Computed values

According to MACE-MPA-0 (machine-learned potential), tetragonal AuGaAl in P4mm, #99 has a C44 of 18.59 GPa, a Poisson's ratio (Voigt–Reuss–Hill average) of 0.426, a longitudinal acoustic velocity (polycrystalline average) of 3.099 km/s, an isotropic aggregate VS of 1.114 km/s and a Debye temperature from elastic constants of 141.9 K.
At the DFT (r2SCAN) level, the V_P^0 defect in trigonal Al3PAs2 in P3m1, #156 (vs. pure elements, 24 atoms/cell) shows a ΔEf of 4.48 eV.
According to PBE+D4, the (110) face of cubic potassium iodide (KI) in Pm-3m, #221 (9.2 Å thick layer) has a VBM depth below vacuum of 4.98 eV. Experiment gives KI (Fm-3m) an ionisation energy of 7.3 eV (photoemission threshold).
According to PET-MAD-S 1.6 (machine-learned potential), orthorhombic Si3GeSn2 in Imm2, #44 has a bulk modulus of 64 GPa.
According to DFT (r2SCAN), the Se_P defect in hexagonal trilithium phosphide in P63/mmc, #194 (substituted fraction x = 1/6) (remark: doubtful) has a substitution energy E_sub of -0.21 eV.
According to DFT-LDA, an ultrathin sheet of trigonal zirconium(IV) telluride (ZrTe2) in P-3m1, #164 (3 ML) has a cleavage energy of 0.38 J m⁻².
At the DFT (r2SCAN) level, AlInO3 in R3c shows a ΔEf of -2.56 eV per atom.
At the SCAN level, orthorhombic indium monoiodide (InI) in Cmcm, #63 (remark: doubtful: it includes the strain energy of another functional's geometry) shows a ΔEf of -0.65 eV per atom. Measurements on it find a formation enthalpy of -116.4 kJ/mol, or -0.6032 eV/atom (298 K).